Relaxed structures from a DFT study of the etch step (*N)(*O)2Si(OH) + H2O(g) + H2O(g) → (*O)2Si(OH)2 + *NH + H2O(g) (H2O breaking the Si-N back bond, with a second H2O as the proton's relay) on amorphous Si2N2O with 1.7 NH2, 3.4 OH and 3.4 NH per nm²

They can include metastable forms, forms that only their symmetry keeps from distorting, and reference structures, such as a clean host or a free molecule. Many lattices were held, and may come from another functional. Learned potentials proposed many of the starting structures, and made any amorphous part.

A slab (25 H, 37 N, 20 O and 35 Si atoms), relaxed in r2SCAN+rVV10 with the first 43 atoms held:
117
Lattice="10.922 0 0 0.0679 10.7905 0 0 0 25" pbc="T T F"
H 0.708 9.594 6
H 10.115 7.177 6.79
N 0.896 10.101 6.853
H 7.609 5.787 6.981
H 4.85 7.588 7.139
H 3.106 3.447 7.18
H 0.412 4.178 7.151
H 6.426 8.573 7.28
H 3.903 5.499 7.486
H 7.761 3.693 7.649
O 9.733 1.228 7.785
H 4.053 0.94 7.923
N 7.094 8.241 7.956
Si 10.594 10.637 7.956
N 2.712 3.195 8.079
Si 4.576 6.609 8.206
Si 7.427 6.565 8.23
Si 10.137 7.73 8.165
N 9.49 9.339 8.226
N 7.232 0.273 8.261
Si 1.631 9.395 8.302
H 3.095 9.39 8.338
N 7.762 3.069 8.437
Si 1.142 3.917 8.402
H 6.286 0.528 8.525
Si 8.35 1.501 8.583
N 0.922 7.84 8.628
Si 3.59 1.934 8.909
Si 7.85 9.495 8.861
N 6.018 6.035 9.082
N 8.939 6.819 9.06
N 0.775 10.541 9.269
N 3.588 7.161 9.469
O 0.424 2.97 9.571
N 1.164 5.246 9.554
Si 1.85 6.815 9.665
O 4.874 2.335 9.835
O 2.588 1.441 10.069
Si 8.107 3.356 10.133
N 8.503 1.684 10.305
N 9.365 4.446 10.44
Si 9.002 6.091 10.548
Si 0.161 4.258 10.594
Si 1.459 0.439 10.608
N 7.649 9.656 10.607
Si 6.162 5.461 10.727
N 6.684 3.827 10.953
Si 7.761 0.536 11.241
Si 3.835 7.16 11.186
Si 5.561 2.57 11.302
O 10.342 6.595 11.291
N 2.105 7.249 11.346
O 2.46 10.034 11.263
N 7.52 6.312 11.385
O 4.786 5.864 11.492
N 0.421 1.032 11.884
N 6.272 1.11 11.956
N 0.14 9.103 12.037
O 4.41 8.351 12.135
Si 1.811 8.778 12.055
N 0.406 4 12.332
Si 7.959 9.22 12.317
O 4.637 3.328 12.381
Si 10.433 7.643 12.54
N 8.794 10.74 12.524
Si 10.46 10.596 12.658
Si 0.839 2.396 12.876
Si 8.011 6.435 13.018
N 8.834 7.929 12.953
N 2.457 2.188 13.278
Si 5.926 0.204 13.437
N 6.638 9.353 13.415
Si 3.998 8.975 13.642
Si 3.666 3.347 13.654
Si 10.754 5.088 13.705
N 0.376 6.754 13.695
N 2.321 8.677 13.701
N 4.33 10.681 13.724
N 8.999 5.188 13.75
O 3.168 4.812 14.112
O 0.023 2.074 14.313
N 6.881 6.497 14.282
O 10.676 10.411 14.283
Si 3.209 1.067 14.39
O 6.643 1.022 14.665
O 6.85 3.757 14.746
Si 6.444 8.127 14.702
Si 1.386 7.679 14.768
N 4.14 2.385 14.986
H 9.343 2.357 15.002
Si 7.72 5.134 14.981
N 4.777 8.234 14.956
N 0.612 4.567 15.138
Si 0.367 0.736 15.247
N 2.028 0.477 15.445
H 4.253 7.484 15.407
Si 7.132 2.325 15.463
Si 2.242 5.024 15.474
H 0.333 3.696 15.563
H 10.707 8.994 15.58
H 4.824 2.424 15.722
O 8.732 2.31 15.765
N 2.366 6.691 15.774
O 0.529 8.476 15.911
O 7.379 8.448 16.013
H 2.316 10.506 16.076
H 7.269 9.316 16.412
H 3.126 3.329 16.532
N 8.076 5.326 16.628
O 10.641 0.784 16.719
H 9.755 1.182 16.737
H 2.197 6.924 16.749
O 2.77 4.2 16.769
O 6.381 2.259 16.914
H 8.215 6.287 16.923
H 8.782 4.729 17.04
H 6.473 3.052 17.453

A slab (25 H, 37 N, 20 O and 35 Si atoms), relaxed in r2SCAN+rVV10 with the first 43 atoms held:
117
Lattice="10.922 0 0 0.0679 10.7905 0 0 0 25" pbc="T T F"
H 0.708 9.594 6
H 10.115 7.177 6.79
N 0.896 10.101 6.853
H 7.609 5.787 6.981
H 4.85 7.588 7.139
H 3.106 3.447 7.18
H 0.412 4.178 7.151
H 6.426 8.573 7.28
H 3.903 5.499 7.486
H 7.761 3.693 7.649
O 9.733 1.228 7.785
H 4.053 0.94 7.923
N 7.094 8.241 7.956
Si 10.594 10.637 7.956
N 2.712 3.195 8.079
Si 4.576 6.609 8.206
Si 7.427 6.565 8.23
Si 10.137 7.73 8.165
N 9.49 9.339 8.226
N 7.232 0.273 8.261
Si 1.631 9.395 8.302
H 3.095 9.39 8.338
N 7.762 3.069 8.437
Si 1.142 3.917 8.402
H 6.286 0.528 8.525
Si 8.35 1.501 8.583
N 0.922 7.84 8.628
Si 3.59 1.934 8.909
Si 7.85 9.495 8.861
N 6.018 6.035 9.082
N 8.939 6.819 9.06
N 0.775 10.541 9.269
N 3.588 7.161 9.469
O 0.424 2.97 9.571
N 1.164 5.246 9.554
Si 1.85 6.815 9.665
O 4.874 2.335 9.835
O 2.588 1.441 10.069
Si 8.107 3.356 10.133
N 8.503 1.684 10.305
N 9.365 4.446 10.44
Si 9.002 6.091 10.548
Si 0.161 4.258 10.594
Si 1.459 0.439 10.608
N 7.65 9.656 10.607
Si 6.161 5.461 10.727
N 6.684 3.827 10.952
Si 7.762 0.536 11.242
Si 3.835 7.16 11.186
Si 5.56 2.57 11.302
O 10.341 6.595 11.291
N 2.105 7.249 11.346
O 2.46 10.034 11.263
N 7.52 6.312 11.385
O 4.786 5.865 11.492
N 0.421 1.031 11.884
N 6.272 1.111 11.956
N 0.14 9.102 12.04
O 4.41 8.352 12.133
Si 1.811 8.778 12.055
N 0.407 4 12.332
Si 7.959 9.22 12.317
O 4.636 3.329 12.379
Si 10.433 7.642 12.541
N 8.794 10.74 12.524
Si 10.459 10.596 12.66
Si 0.839 2.396 12.876
Si 8.012 6.434 13.018
N 8.835 7.929 12.954
N 2.458 2.187 13.276
Si 5.927 0.203 13.437
N 6.639 9.353 13.415
Si 3.999 8.975 13.64
Si 3.666 3.346 13.653
Si 10.755 5.087 13.705
N 9 5.188 13.75
N 0.377 6.753 13.696
N 2.322 8.677 13.7
N 4.331 10.68 13.723
O 3.168 4.811 14.113
O 0.024 2.075 14.312
N 6.882 6.495 14.282
O 10.675 10.413 14.287
Si 3.21 1.067 14.389
O 6.646 1.019 14.665
O 6.854 3.755 14.747
Si 6.443 8.126 14.701
Si 1.389 7.679 14.768
N 4.143 2.384 14.982
H 9.343 2.356 15.005
Si 7.721 5.133 14.981
N 4.776 8.231 14.953
N 0.612 4.566 15.138
Si 0.368 0.739 15.248
N 2.029 0.48 15.445
H 4.252 7.477 15.399
Si 7.133 2.322 15.465
Si 2.243 5.022 15.475
H 0.328 3.701 15.572
H 10.719 9.004 15.576
H 4.821 2.426 15.724
O 8.733 2.306 15.769
N 2.368 6.689 15.773
O 0.533 8.476 15.911
O 7.376 8.449 16.012
H 2.319 10.511 16.08
H 7.268 9.317 16.411
H 3.115 3.325 16.546
N 8.08 5.324 16.627
O 10.645 0.79 16.722
H 9.758 1.184 16.74
H 2.209 6.927 16.748
O 2.77 4.202 16.772
O 6.379 2.255 16.913
H 8.222 6.283 16.926
H 8.781 4.722 17.039
H 6.473 3.046 17.457

A slab (25 H, 37 N, 20 O and 35 Si atoms), relaxed in r2SCAN+rVV10 with the first 43 atoms held:
117
Lattice="10.922 0 0 0.0679 10.7905 0 0 0 25" pbc="T T F"
H 0.708 9.594 6
H 10.115 7.177 6.79
N 0.896 10.101 6.853
H 7.608 5.787 6.981
H 4.85 7.588 7.139
H 3.106 3.447 7.18
H 0.412 4.178 7.15
H 6.426 8.573 7.28
H 3.903 5.499 7.486
H 7.761 3.693 7.649
O 9.733 1.228 7.785
H 4.053 0.94 7.923
N 7.094 8.241 7.956
Si 10.594 10.637 7.956
N 2.712 3.195 8.079
Si 4.576 6.609 8.206
Si 7.427 6.565 8.23
Si 10.137 7.73 8.165
N 9.49 9.339 8.226
N 7.232 0.273 8.261
Si 1.631 9.395 8.302
H 3.095 9.39 8.338
N 7.762 3.068 8.436
Si 1.142 3.917 8.402
H 6.286 0.528 8.525
Si 8.35 1.5 8.583
N 0.922 7.84 8.628
Si 3.59 1.934 8.909
Si 7.85 9.495 8.861
N 6.018 6.035 9.082
N 8.939 6.819 9.06
N 0.775 10.541 9.269
N 3.588 7.161 9.469
O 0.424 2.97 9.571
N 1.164 5.246 9.554
Si 1.85 6.815 9.665
O 4.874 2.335 9.835
O 2.588 1.441 10.069
Si 8.107 3.356 10.133
N 8.503 1.684 10.304
N 9.365 4.446 10.44
Si 9.002 6.091 10.548
Si 0.161 4.258 10.594
Si 1.459 0.439 10.608
N 7.653 9.651 10.609
Si 6.159 5.459 10.725
N 6.684 3.826 10.953
Si 7.762 0.531 11.235
Si 3.836 7.163 11.186
Si 5.563 2.566 11.302
O 10.341 6.594 11.292
N 2.106 7.25 11.346
O 2.459 10.033 11.263
N 7.519 6.307 11.381
O 4.784 5.863 11.491
N 0.425 1.031 11.886
N 6.267 1.099 11.933
N 0.139 9.102 12.045
O 4.414 8.356 12.132
Si 1.81 8.778 12.056
N 0.405 3.998 12.336
Si 7.96 9.223 12.326
O 4.659 3.326 12.402
Si 10.428 7.642 12.541
N 8.797 10.743 12.52
Si 10.46 10.599 12.663
Si 0.847 2.394 12.876
Si 7.993 6.43 13.017
N 8.828 7.922 12.955
N 2.468 2.189 13.273
Si 5.933 0.217 13.432
N 6.648 9.368 13.434
Si 4.005 8.979 13.642
Si 3.666 3.352 13.659
Si 10.754 5.086 13.704
N 0.374 6.751 13.692
N 2.325 8.679 13.701
N 4.339 10.687 13.727
N 8.993 5.19 13.765
O 3.15 4.813 14.114
O 0.043 2.078 14.317
N 6.865 6.491 14.274
O 10.676 10.422 14.29
Si 3.217 1.071 14.391
O 6.639 1.112 14.603
Si 6.454 8.138 14.719
Si 1.386 7.682 14.763
H 9.347 2.311 14.969
N 4.126 2.4 15.003
O 6.825 3.833 15.013
Si 7.759 5.182 15.026
N 4.78 8.236 14.953
N 0.592 4.58 15.154
Si 0.38 0.74 15.254
N 2.039 0.469 15.44
H 4.26 7.478 15.394
Si 7.154 2.319 15.525
Si 2.232 5.027 15.48
H 0.308 3.711 15.581
H 10.718 9.023 15.553
O 8.756 2.257 15.745
H 4.829 2.451 15.719
N 2.359 6.695 15.773
O 0.507 8.467 15.898
O 7.356 8.537 16.021
H 2.328 10.49 16.061
H 3.136 3.349 16.548
H 7.776 7.778 16.453
N 8.349 5.559 16.579
O 10.675 0.787 16.734
H 9.351 5.701 16.657
H 2.216 6.939 16.748
H 9.779 1.159 16.753
O 2.753 4.21 16.779
O 6.44 2.212 16.99
H 6.372 1.332 17.373
H 8.009 5.044 17.38

A slab (25 H, 37 N, 20 O and 35 Si atoms), relaxed in r2SCAN+rVV10 with the first 43 atoms held:
117
Lattice="10.922 0 0 0.0679 10.7905 0 0 0 25" pbc="T T F"
H 0.708 9.594 6
H 10.115 7.177 6.79
N 0.896 10.101 6.853
H 7.609 5.787 6.981
H 4.85 7.588 7.139
H 3.106 3.447 7.18
H 0.412 4.178 7.151
H 6.426 8.573 7.28
H 3.903 5.499 7.486
H 7.761 3.693 7.649
O 9.733 1.228 7.785
H 4.053 0.94 7.923
N 7.094 8.241 7.956
Si 10.594 10.637 7.956
N 2.712 3.195 8.079
Si 4.576 6.609 8.206
Si 7.427 6.565 8.23
Si 10.137 7.73 8.165
N 9.49 9.339 8.226
N 7.232 0.273 8.261
Si 1.631 9.395 8.302
H 3.095 9.39 8.338
N 7.762 3.069 8.437
Si 1.142 3.917 8.402
H 6.286 0.528 8.525
Si 8.35 1.501 8.583
N 0.922 7.84 8.628
Si 3.59 1.934 8.909
Si 7.85 9.495 8.861
N 6.018 6.035 9.082
N 8.939 6.819 9.06
N 0.775 10.541 9.269
N 3.588 7.161 9.469
O 0.424 2.97 9.571
N 1.164 5.246 9.554
Si 1.85 6.815 9.665
O 4.874 2.335 9.835
O 2.588 1.441 10.069
Si 8.107 3.356 10.133
N 8.503 1.684 10.305
N 9.365 4.446 10.44
Si 9.002 6.091 10.548
Si 0.161 4.258 10.594
Si 1.457 0.44 10.606
N 7.648 9.66 10.612
Si 6.162 5.465 10.729
N 6.686 3.83 10.954
Si 3.837 7.175 11.185
Si 7.762 0.542 11.259
Si 5.561 2.571 11.3
O 10.337 6.607 11.29
N 2.106 7.257 11.347
O 2.455 10.04 11.273
N 7.521 6.316 11.39
O 4.795 5.887 11.498
N 0.411 1.033 11.868
N 6.273 1.122 11.985
O 4.405 8.372 12.132
Si 1.815 8.782 12.067
N 0.144 9.105 12.079
O 4.597 3.37 12.313
N 0.424 4.01 12.317
Si 7.955 9.214 12.321
N 8.798 10.727 12.533
Si 10.432 7.638 12.551
Si 10.462 10.609 12.676
Si 0.836 2.398 12.846
Si 8.003 6.427 13.027
N 8.834 7.923 12.978
N 2.459 2.185 13.247
N 6.64 9.342 13.427
Si 5.948 0.21 13.487
Si 3.655 3.357 13.602
Si 10.751 5.068 13.684
N 8.995 5.163 13.734
N 0.381 6.73 13.689
N 2.331 8.673 13.714
Si 4.011 8.975 13.653
N 4.337 10.68 13.759
O 3.131 4.789 14.136
O 10.925 2.14 14.257
N 6.9 6.472 14.314
O 10.718 10.469 14.308
Si 3.232 1.103 14.387
O 6.72 0.997 14.695
Si 6.447 8.121 14.727
Si 1.396 7.659 14.761
N 4.314 2.389 14.858
O 6.799 3.765 14.945
Si 7.759 5.084 14.98
N 4.777 8.194 14.952
Si 0.341 0.873 15.238
N 0.56 4.561 15.155
H 4.25 7.435 15.379
H 10.898 9.174 15.424
N 2.023 0.652 15.499
H 0.255 3.664 15.504
Si 2.191 4.991 15.483
Si 6.821 2.283 15.657
H 4.303 2.725 15.813
N 2.343 6.655 15.786
O 0.495 8.474 15.856
H 8.188 8.729 16.002
O 7.245 8.558 16.086
H 2.305 10.736 16.196
O 8.34 2.216 16.331
N 8.467 5.125 16.544
H 8.635 3.117 16.579
H 9.316 5.673 16.631
O 10.577 0.958 16.684
H 9.64 1.272 16.653
O 2.73 4.168 16.785
H 2.192 6.911 16.757
H 2.384 3.284 16.947
O 5.841 2.219 16.98
H 7.859 5.315 17.331
H 6.33 2.023 17.783
